{"compound": "Pd atom inserted into amorphous Ti42C17N41", "system": "geometry-optimized from the largest cavities, site average", "method": "r2SCAN", "remark": "a learned potential made the glass", "Bader charge of Pd at its equilibrium site [e]": 0.00, "atomic volume of Pd at its relaxed site from Bader analysis [Å^3]": 17.9, "Pd magnetic moment at the energy minimum [Bohr magnetons]": 0.0, "shortest interatomic distance from Pd after relaxation [Å]": 2.07}
{"compound": "Ru", "space_group": "P63/mmc", "system": "Pd on Ru's site at the I2 stacking fault on (0001)", "method": "r2SCAN", "net atomic charge of Pd from Bader analysis, site nearest the fault plane [e]": -0.28, "d_min(Pd–X) at the site nearest the fault plane, X = any neighboring atom [Å]": 2.687, "QTAIM charge of Pd at a site remote from the fault [e]": -0.28, "distance between Pd and its closest neighboring atom, far from the fault [Å]": 2.673, "relaxation volume at a bulk-like site far from the fault plane [Å^3]": 1.2}
{"compound": "TiN", "space_group": "Fm-3m", "system": "Pd migration by the interstitial mechanism", "method": "r2SCAN", "Bader atomic charge of palladium in the transition-state configuration [e]": -0.01, "μ(Pd) at the transition state [Bohr magnetons]": 0.0, "relaxation volume ΔV_rel at the transition state [Å^3]": 25.4, "shortest Pd–N separation in the transition-state geometry [Å]": 1.92, "shortest Pd–Ti separation in the transition-state geometry [Å]": 2.15}
{"compound": "single Pd atom on freestanding monolayer h-BN with a tetravacancy (one B and its three nearest neighbours missing)", "system": "at the relaxed adatom position", "method": "r2SCAN+rVV10", "electrons lost by Pd according to Bader charge analysis [e]": -0.29, "Hirshfeld magnetic moment of Pd [Bohr magnetons]": 0.00, "total spin moment of the cell [Bohr magnetons]": 0, "nearest-neighbour Pd–B distance [Å]": 2.05}
{"compound": "clean Pd(111) surface", "system": "surface Pd atom (bonded to 9 Pd, and to N of the adsorbate; 0.1 Å above the adsorbate-free surface's top heavy atom; one of 2 alike) beside the adsorbed product of the step SiMe3(NMe2) → SiMe3* + NMe2*, surface coverage 0.95 nm⁻²", "method": "r2SCAN on r2SCAN+rVV10 geometries", "remark": "the product may have lower forms", "Bader charge on Pd in the ground state [e]": 0.14, "final-state Bader charge of Pd, including the core-hole charge [e]": 0.27}
{"compound": "Pd adatom on freestanding 1T-PtSe2 (monolayer) with an isolated Pt vacancy", "system": "adsorbed state for incidence from below", "method": "r2SCAN+rVV10", "electrons lost by Pd according to Bader charge analysis [e]": 0.10, "Hirshfeld magnetic moment of Pd [Bohr magnetons]": 0.00, "total spin moment of the cell [Bohr magnetons]": 0, "nearest-neighbour Pd–Se distance [Å]": 2.42, "nearest-neighbour Pd–Pt distance [Å]": 2.57}
{"compound": "Pd (single atom) / free-standing pristine 1L 1H-TaS2", "system": "at the relaxed adatom position", "method": "rev-vdW-DF2", "electrons lost by Pd according to Bader charge analysis [e]": 0.24, "Hirshfeld magnetic moment of Pd [Bohr magnetons]": 0.00, "total spin moment of the cell [Bohr magnetons]": 0, "nearest-neighbour Pd–S distance [Å]": 2.38, "nearest-neighbour Pd–Ta distance [Å]": 2.83}
{"compound": "one Pd adatom on freestanding intact graphene with the in-plane lattice expanded by 2% biaxially", "system": "at the relaxed adatom position", "method": "r2SCAN+rVV10", "electrons lost by Pd according to Bader charge analysis [e]": 0.21, "Hirshfeld magnetic moment of Pd [Bohr magnetons]": 0.00, "total spin moment of the cell [Bohr magnetons]": 0, "nearest-neighbour Pd–C distance [Å]": 2.15}
{"compound": "NiAl", "space_group": "Pm-3m", "system": "Pd on Al's site at the antiphase boundary on (110), with a shift of 1/2[1-11], after sliding sideways from the ideal structure", "method": "r2SCAN", "net atomic charge of Pd from Bader analysis, site nearest the fault plane [e]": -1.09, "d_min(Pd–X) at the site nearest the fault plane, X = any neighboring atom [Å]": 2.575, "QTAIM charge of Pd at a site remote from the fault [e]": -0.84, "distance between Pd and its closest neighboring atom, far from the fault [Å]": 2.595, "relaxation volume at a bulk-like site far from the fault plane [Å^3]": 2.3}
{"compound": "Pd substituted at the Ta position in non-crystalline Ta36Si14N50", "system": "site-averaged", "method": "r2SCAN", "remark": "a learned potential made the glass", "electrons lost by Pd according to Bader charge analysis [e]": 0.08, "V_Bader(Pd) [Å^3]": 15.5, "Pd magnetic moment [Bohr magnetons]": 0.0, "distance between Pd and the closest atom [Å]": 2.09}
{"compound": "TiSi2", "space_group": "Fddd, no. 70", "system": "Pd_Ti defect", "method": "r2SCAN", "QTAIM atomic charge q(Pd) [e]": -0.63, "local magnetic moment on Pd [Bohr magnetons]": 0.0, "defect relaxation volume [Å^3]": -0.6, "shortest Pd-Si interatomic distance [Å]": 2.57, "shortest Pd-Ti interatomic distance [Å]": 3.21}
{"compound": "Ge", "space_group": "Fd-3m, no. 227", "system": "interstitial palladium at an intrinsic stacking fault on the (111) plane, in the q = 0 charge state", "method": "r2SCAN (VASP)", "Q_Bader(Pd), lowest-energy fault site [e]": -0.4, "minimum Pd–Ge separation for the most stable site within the fault [Å]": 2.489, "QTAIM charge of Pd at a site remote from the fault [e]": -0.3, "shortest nearest-neighbour distance d(Pd–Ge) at a site remote from the fault [Å]": 2.473, "relaxation volume at a bulk-like site far from the fault plane [Å^3]": 14.9}
{"compound": "one Pd atom on free-standing pristine monolayer 1H-MoSe2", "system": "where it lands", "method": "r2SCAN+rVV10", "electrons lost by Pd according to Bader charge analysis [e]": 0.07, "Hirshfeld magnetic moment of Pd [Bohr magnetons]": 0.00, "total spin moment of the cell [Bohr magnetons]": 0, "nearest-neighbour Pd–Se distance [Å]": 2.42, "nearest-neighbour Pd–Mo distance [Å]": 2.88}
{"compound": "single Pd adatom on a free-standing pristine hexagonal SiO2 bilayer", "system": "at the relaxed adatom position", "method": "r2SCAN+rVV10", "electrons lost by Pd according to Bader charge analysis [e]": 0.03, "Hirshfeld magnetic moment of Pd [Bohr magnetons]": 0.00, "total spin moment of the cell [Bohr magnetons]": 0, "nearest-neighbour Pd–O distance [Å]": 3.02, "nearest-neighbour Pd–Si distance [Å]": 3.43}
{"compound": "Pd (single atom) / free-standing pristine 1L 1H-NbS2", "system": "at the relaxed adatom position", "method": "rev-vdW-DF2", "electrons lost by Pd according to Bader charge analysis [e]": 0.26, "Hirshfeld magnetic moment of Pd [Bohr magnetons]": 0.00, "total spin moment of the cell [Bohr magnetons]": 0, "nearest-neighbour Pd–S distance [Å]": 2.37, "nearest-neighbour Pd–Nb distance [Å]": 2.82}